Simulation summary

r²SCANh run on Li₃Pr₄InMo₈O₃₂ in C2, no. 5 (remark: 4f levels left out) finished: calculated energy band gap = 1.55 eV
r²SCAN+U run on Ag₈Mn₇HfF₄₈ in P1̄, no. 2 finished: magnetization M = 0.20 μB/atom